Computed values

compound  symmetry  theory  result
BaBiCoO4  P-1  r²SCAN+U  mean electron mass 38.00 electron masses
Ti<sub>6</sub>SiC<sub>4</sub>  Cmcm  DFT-r2SCAN  bulk modulus 205 GPa